Simulation summary

Compound  System  Theory  Result
CH3CH(O)CH2NCH adsorbed on Ni-terminated δ-Ni2Si(100) (axes b < a < c)  -  rev-vdW-DF2  closest C(ads)–Ni(surf) contact 1.87 angstrom; closest N(ads)–Ni(surf) contact 1.93 angstrom; closest O(ads)–Si(surf) contact 1.72 angstrom; closest O(ads)–Ni(surf) contact 2.12 angstrom; d_max(C-N) within the adsorbate 1.47 angstrom; longest intra-adsorbate C-C bond length 1.54 angstrom
Al/Ni-terminated NiAl(110) with adsorbed CH3NC(CH3)NCH  -  rev-vdW-DF2  closest C(ads)–Ni(surf) contact 1.94 angstrom; closest C(ads)–Al(surf) contact 2.31 angstrom; closest N(ads)–Al(surf) contact 1.98 angstrom; closest N(ads)–Ni(surf) contact 2.00 angstrom; d_max(C-N) within the adsorbate 1.46 angstrom; C-C bond length of the adsorbed species 1.49 angstrom
CH3NCH adsorbed on Ni(111)  -  rev-vdW-DF2  closest C(ads)–Ni(surf) contact 1.86 angstrom; closest N(ads)–Ni(surf) contact 1.92 angstrom; intra-adsorbate C–H bond length 1.10 angstrom; d_max(C-N) within the adsorbate 1.47 angstrom
EtCpH adsorbed on Ni/Si-terminated NiSi(010) (axes b < a < c)  EtCpH: 1-ethylcyclopentadiene  rev-vdW-DF2  closest C(ads)–Ni(surf) contact 2.17 angstrom; closest C(ads)–Si(surf) contact 1.93 angstrom; longest intra-adsorbate C-C bond length 1.55 angstrom